DFT results

formula & symmetry & system & theory & result \\
\hline
In2Mg5 & #12 & (100) biaxial strain, ε = +1% & PBEsol & calculated E_g 0.0 eV \\
Y6ScAlN8 & C2/m & - & LDA & ΔH_f -2.0 eV atom⁻¹ \\